Computed values

Within r²SCAN+rVV10, a surface O atom (bonded to 3 Ru, and to Hf of the adsorbate; 0.1 Å above the adsorbate-free surface's top heavy atom) beside intact adsorbed HfCp2Cl2 on Ru(0001), with a quarter layer of O in hcp hollows (2×2) (coverage 0.99 per nm²) is found to have a shortest bond length O-Ru of 2.04 Å, a longest bond length O-Ru of 2.13 Å and a bond length O-Hf (to the adsorbate) of 2.13 Å.